DFT results

## SrCrO2 in P4/mmm, +2% biaxial strain in the (100) plane, other dimensions held
hybrid DFT (HSE06) results
maximum local spin moment: 3.456 Bohr magnetons
strain-induced change in total energy: 8.387 meV atom⁻¹
mean in-plane stress σ<sub>∥</sub> (positive = tensile): 4.906 GPa